Calculated properties

According to r2SCAN meta-GGA, Ti4Mo2C3P3 (C2/c) has a reflectance at a wavelength of 450 nm of 48 %, a reflectance at a wavelength of 550 nm of 50 %, a reflectance at a wavelength of 633 nm of 52 % and a reflectance at a wavelength of 650 nm of 53 %.